Task: estimate the SevenNet-l3i5 (machine-learned potential) result for ordered Ga$_{0.6}$Al$_{0.4}$P$_{0.2}$Sb$_{0.8}$ (R3m).
Answer: elastic tensor component C$_{44}$ 18.57 GPa, Poisson's ratio (Hill) 0.311, empirically estimated Vickers hardness 2.994 GPa, polycrystalline longitudinal sound velocity 3.943 km/s, transverse sound velocity v$_t$ of the polycrystalline aggregate 2.063 km/s and elastic Debye temperature θ$_D$ 226.7 K

Q: What does PET-OMAD-S (machine-learned potential) give for TaTi$_2$Ge$_2$ (P4/mbm)?
A: The elastic tensor component C$_{44}$ is 97.56 GPa, the Poisson's ratio (Hill) is 0.252, the polycrystalline longitudinal sound velocity is 5.518 km/s, the transverse sound velocity v$_t$ of the polycrystalline aggregate is 3.179 km/s and the elastic Debye temperature θ$_D$ is 420.1 K.